Computed values

Task: estimate the r2SCAN ΔSCF on r2SCAN+rVV10 geometries result for a C atom (in C2H6FSi; bonded to 3 H and Si, and to Mo of the surface) of reacted SiMe3F (split into C2H6FSi (on Mo) and CH3 (on Mo)) on adsorbate-free Mo (110) facet (θ = 0.89 nm⁻²) (remark: not checked against measurements; other products may be lower).
Answer: core-level C 1s binding-energy shift (relative to C bonded to 3 H and Si in gaseous SiMe3F, after adding the adsorbate-free surface's work function) -1.51 eV, initial-state part of the C 1s shift (relative to C bonded to 3 H and Si in gaseous SiMe3F, after adding the adsorbate-free surface's work function) 1.51 eV and final-state (screening) part of the C 1s shift (relative to C bonded to 3 H and Si in gaseous SiMe3F, after adding the adsorbate-free surface's work function) -3.02 eV

Q: What does r2SCAN ΔSCF on r2SCAN+rVV10 geometries give for a C atom (in C2H5S; bonded to 3 H and C) of reacted EtSH (split into C2H5S (on Y) and H (on O)) on fluorinated (111)-oriented bixbyite Y2O3 surface with 3.1 μ-F per nm² (θ = 0.52 nm⁻²) (remark: not checked against measurements; other products may be lower)?
A: The Eb(C 1s) − Eb(1s of C bonded to 3 H and C in gaseous EtSH) is -1.34 eV, the initial-state part of the C 1s shift (relative to C bonded to 3 H and C in gaseous EtSH) is -0.31 eV and the final-state (screening) part of the C 1s shift (relative to C bonded to 3 H and C in gaseous EtSH) is -1.03 eV.

Task: estimate the PBEsol ΔSCF on r2SCAN+rVV10 geometries result for a C atom (in C7H13N2Zr; bonded to 3 H and N; one of 2 alike) of the adsorbed product of the step O-Zr(C5H5)(NMe2)2* + NH3 → O-Zr(C5H5)(NH2)(NMe2)* + HNMe2 (earlier: ZrCp(NMe2)3 binds at O-H and loses NMe2 as HNMe2) on α-cristobalite SiO2(101) surface with 4.9 single silanol groups per nm² (θ = 0.61 nm⁻²) (remark: not checked against measurements; the product may have lower forms).
Answer: C 1s BE shift vs. C bonded to 3 H and N in ZrCp(NMe2)3(g) 0.45 eV

Task: estimate the r2SCAN ΔSCF on r2SCAN+rVV10 geometries result for a C atom (bonded to 3 H and N; one of 4 alike) of intact adsorbed Hf(NEtMe)4 on hydroxylated monoclinic HfO2(-111), with 2.3 terminal OH, 2.3 bridging OH and 2.3 H2O per nm² (coverage 0.76 per nm²) (remark: not checked against measurements; at best metastable, as a reacted form is lower; a bond of the surface opens).
Answer: core-level C 1s binding-energy shift relative to C bonded to 3 H and N in gaseous Hf(NEtMe)4, a mean over 4 such atoms -0.85 eV, initial-state effect on the C 1s CLBE shift, referenced to C bonded to 3 H and N in Hf(NEtMe)4 vapor, mean over 4 such atoms 0.18 eV and final-state relaxation contribution to the C 1s BE shift with respect to C bonded to 3 H and N in the gas-phase tetrakis(ethylmethylamido)hafnium molecule, averaged over 4 such atoms -1.03 eV

Task: estimate the HSE06 ΔSCF on r2SCAN+rVV10 geometries result for a C atom (in C2H5Zn; bonded to 2 H, C and Zn) of the adsorbed product of the step N-H* + ZnEt2 → N-ZnEt* + C2H6 on AlN(10-10) with coadsorbed NH2 and H, one on each first-layer Al and N atom, respectively (θ = 1.08 nm⁻²) (remark: not checked against measurements; the product may have lower forms).
Answer: C 1s XPS binding-energy shift relative to C bonded to 2 H, C and Zn in gas-phase DEZn -1.44 eV

Task: estimate the PBEsol ΔSCF on r2SCAN+rVV10 geometries result for a C atom (bonded to 2 H, O and C) of intact adsorbed EtOH on amorphous Si3N4 with 4.3 F and 4.3 NH per nm² (coverage 0.86 per nm²) (remark: not checked against measurements; one small patch, and a learned potential made the glass; the surface is metastable, as it has a lower form).
Answer: core-level C 1s binding-energy shift relative to C bonded to 2 H, O and C in gaseous EtOH -0.22 eV

Q: What does r2SCAN ΔSCF on r2SCAN+rVV10 geometries give for a C atom (bonded to 2 C and N) of intact adsorbed aniline on hydroxylated anatase TiO2(001) surface (4.7 terminal OH/nm²) (θ = 0.78 nm⁻²) (remark: not checked against measurements; the real surface's full reconstruction is left out)?
A: The binding-energy shift ΔEb of the C 1s photoemission peak from that of C bound to N and 2 C in gaseous benzenamine is -0.03 eV, the initial-state part of the C 1s shift (relative to C bonded to N and 2 C in gaseous aniline) is 1.22 eV and the final-state (screening) part of the C 1s shift (relative to C bonded to N and 2 C in gaseous aniline) is -1.25 eV.

Task: estimate the PBEsol ΔSCF on r2SCAN+rVV10 geometries result for a C atom (bonded to 3 H and N; one of 4 alike) of intact adsorbed Zr(NEtMe)4 on a-Al2O3 (7.2 OH/nm²) (θ = 0.45 nm⁻²) (remark: not checked against measurements; one small patch, and a learned potential made the glass; the surface is metastable, as it has a lower form; at best metastable, as a reacted form is lower; a bond of the surface opens).
Answer: C 1s chemical shift relative to C bonded to 3 H and N in gaseous tetrakis(ethylmethylamido)zirconium, averaged over 4 such atoms -0.31 eV